{"formula": "hexagonal SrSc2TiS6", "sg": "P63/mcm", "case": "spin-unpolarized", "xc": "r2SCAN", "formation energy per atom [eV atom⁻¹]": -2.0}
{"formula": "monoclinic Ce3EuErN5", "sg": "P21/m", "xc": "r2SCAN", "formation energy per atom [eV atom⁻¹]": -1.7}
{"formula": "hexagonal Co5Ni", "sg": "P-62m", "xc": "r2SCAN", "formation energy per atom [eV atom⁻¹]": 0.0}
{"formula": "triclinic ZrWS5", "sg": "P1", "xc": "r2SCAN+rVV10", "formation energy per atom [eV atom⁻¹]": -1.2}
{"formula": "trigonal Y10TiB16O3", "sg": "P-3m1", "xc": "r2SCAN", "formation energy per atom [eV atom⁻¹]": -1.1}
{"formula": "tetragonal BaLa5Ga3", "sg": "I4/mmm", "xc": "r2SCAN", "formation energy per atom [eV atom⁻¹]": -0.4}
{"formula": "rhombohedral TiTaN3", "sg": "R3c", "xc": "r2SCAN", "formation energy per atom [eV atom⁻¹]": -1.3}
{"formula": "monoclinic ZrMo2O7", "sg": "P21/c", "xc": "r2SCAN+rVV10", "formation energy per atom [eV atom⁻¹]": -2.6}
{"formula": "SrCuIn5", "sg": "P21/m", "xc": "r2SCAN", "formation energy per atom [eV atom⁻¹]": -0.3}
{"formula": "Cu3HfO5", "sg": "P1", "xc": "r2SCAN", "formation energy per atom [eV atom⁻¹]": -1.6}
{"formula": "trigonal TcAg2Zn", "sg": "P-31m", "xc": "r2SCAN", "formation energy per atom [eV atom⁻¹]": 0.0}
{"formula": "rhombohedral CdSn2As2", "sg": "R3m", "xc": "r2SCAN+rVV10", "formation energy per atom [eV atom⁻¹]": -0.1}